Computed values

Calculations on Si(CH3)(N(C(CH3)(NCH3))(CH3)) adsorbed on the (0001) surface of ruthenium with rev-vdW-DF2 yield a net QTAIM charge on the adsorbate of 0.00 e, a ΔΦ_ads at an area of 1.02 nm² per adsorbate of -1.36 eV and an upper end of the adsorbate's harmonic vibrational spectrum of 3031 cm⁻¹.